Si(100) slab with HBr uptake of 5.1 molecules per square nanometre, built from the bare p(2×2) surface with buckled dimers, removal of one surface atom as SiBr3(g), 1.18 nm² cell by r2SCAN+rVV10 (remark: not checked against measurements; a rebuilt layer, which a real surface needn't reach; an upper bound) => removal energy (at the easiest site found, with any ligands taken from the surface) 3.11 eV
germanium (100)-(2×1) with a single hydrogen on each dimer atom, after 3.1 H per nm² are replaced by chlorine, removal of one surface atom as GeCl(g), 1.28 nm² cell by HSE06//r2SCAN+rVV10 (remark: not checked against measurements; an upper bound) => removal energy (at the easiest site found, with any ligands taken from the surface) 4.83 eV
Si₀.₅Ge₀.₅(100) p(2×2) buckled-dimer surface with 19.6 O atoms nm⁻² adsorbed on the initially clean surface, removal of one surface atom as SiO(g), 1.23 nm² cell by r2SCAN+rVV10 (remark: not checked against measurements; a rebuilt layer, which a real surface needn't reach; an upper bound; one random arrangement of the alloy) => removal energy (at the easiest site found, with any ligands taken from the surface) 5.09 eV
Cl-adsorbed diamond(100) (θ = 7.9 Cl/nm², clean starting surface: 2×1, symmetric dimers), removal of one surface atom as CCl2(g), 1.01 nm² cell by RPBE//r2SCAN+rVV10 (remark: not checked against measurements; an upper bound; its electronic state is in doubt; r2SCAN+rVV10's magnetism here may be an artefact) => removal energy (at the easiest site found, with any ligands taken from the surface) 6.58 eV
4H-SiC(000-1), with one H on each top C atom, after adsorbing 4.1 H per nm², removal of one surface atom as SiH4(g), 0.98 nm² cell by r2SCAN+rVV10 (remark: not checked against measurements; a rebuilt layer, which a real surface needn't reach; an upper bound; on the hexagonally stacked one of this polytype's two terraces) => removal energy (at the easiest site found, with any ligands taken from the surface) 5.90 eV
amorphous Si₃N₄ model with F and NH, rearranged, after 3.4 N per square nanometre were each replaced by 3 F, removal of one surface atom as SiF4(g), 1.16 nm² cell by r2SCAN+rVV10 (remark: not checked against measurements; a rebuilt layer, which a real surface needn't reach; an upper bound; one patch of a glass that a learned potential made) => removal energy (at the easiest site found, with any ligands taken from the surface) 2.98 eV
TiO₂-terminated tetragonal SrTiO₃(001), initially clean, with 5.0 HF nm⁻² adsorbed, removal of one surface atom as H2O(g), 1.21 nm² cell by HSE06//r2SCAN+rVV10 (remark: not checked against measurements; a rebuilt layer, which a real surface needn't reach; an upper bound) => removal energy (at the easiest site found, with any ligands taken from the surface) 1.13 eV
initially bare ZrN(100), after adsorbing 7.2 F per nm², removal of one surface atom as ZrF4(g), 0.84 nm² cell by r2SCAN+rVV10 (remark: not checked against measurements; an upper bound) => removal energy (at the easiest site found, with any ligands taken from the surface) 4.47 eV
initially bare InP(110), after adsorbing 1.4 N per nm², removal of one surface atom as In(g), 1.47 nm² cell by RPBE//r2SCAN+rVV10 (remark: not checked against measurements; a rebuilt layer, which a real surface needn't reach; an upper bound; this coverage is unstable against its neighbours, or a lower structure was missed) => removal energy (at the easiest site found, with any ligands taken from the surface) 2.12 eV
7.5 HF nm⁻² on initially bare hexagonal La₂O₃(0001), removal of one surface atom as LaF3(g), 1.20 nm² cell by rev-vdW-DF2//r2SCAN+rVV10 (remark: not checked against measurements; a rebuilt layer, which a real surface needn't reach; an upper bound) => removal energy (at the easiest site found, with any ligands taken from the surface) 7.56 eV
Cl adsorbed on clean In₀.₅Ga₀.₅As(110), coverage 16.5 nm⁻², removal of one surface atom as AsCl3(g), 1.46 nm² cell by rev-vdW-DF2//r2SCAN+rVV10 (remark: not checked against measurements; a rebuilt layer, which a real surface needn't reach; an upper bound; the alloy is an ordered stand-in) => removal energy (at the easiest site found, with any ligands taken from the surface) 1.45 eV
restructured a-Al₂O₃ with OH groups after adsorption of 3.6 HF molecules per nm², removal of one surface atom as AlF3(g), 1.11 nm² cell by RPBE//r2SCAN+rVV10 (remark: not checked against measurements; a rebuilt layer, which a real surface needn't reach; an upper bound; one patch of a glass that a learned potential made) => removal energy (at the easiest site found, with any ligands taken from the surface) 2.85 eV